First-principles data

| Formula | Case | Theory | Au–P distance to the 3 nearest P neighbors [Å] | k_stretch(Au–P) for the 3 nearest P atoms [eV/Å²] | Au–In distance to the 3 nearest In neighbors [Å] | k_stretch(Au–In) for the 3 nearest In atoms [eV/Å²] |
|---|---|---|---|---|---|---|
| indium phosphide | Au interstitial (Au_i), charge +1 | r²SCAN | 2.51 | 3.1 | 2.76 | 3.7 |